At the r2SCAN+rVV10 level, PtPd3Te8 (space group P-3m1) shows a density of states within about 0.4 eV of the Fermi energy of 0.431 states/eV per atom.